{"formula": "CaHfGeO5", "sg": "No. 15", "case": "+2% isotropic strain within the (001) plane", "xc": "r2SCAN", "lowest optical phonon frequency at Γ (imaginary shown as negative) [1/cm]": 41.70, "mean clamped-ion dielectric constant": 3.513, "directionally averaged long-wavelength refractive index": 1.874}
{"formula": "BaAuSn", "sg": "No. 194", "case": "+1.5% biaxial strain in (11-20), no Poisson relaxation", "xc": "PBEsol", "remark": "without LO-TO splitting", "top zone-centre optical mode [1/cm]": 147}